Q: What does r²SCAN give for hexagonal PtSi [P63/mmc]?
A: The bulk modulus K is 198 GPa.

Task: estimate the r²SCAN+rVV10 result for monoclinic ordered Nd2Te0.5Se2.5 [P21/m].
Answer: elongation of the equilibrium crystal shape 1.15, degree of flatness of the equilibrium particle shape 1.25, relative area of the most exposed facet family in the Wulff construction 23 %, average surface energy of the equilibrium crystal shape 0.73 J/m2 and energy of formation for a particle 5 nanometres in size -1.981 eV per atom